{"formula": "In on Hf's site near the interface of amorphous HfO2 on amorphous In2O3", "case": "2.2 Å into the amorphous HfO2 from interface 1, at a site bonded to 6 O", "xc": "r2SCAN", "remark": "one site in one model; involves a charge at which the stack's own anions bond to each other; the same calculation in HSE06 missed its lab check", "transition level above valence band of amorphous In2O3 (+1/-1) [eV]": 0.59}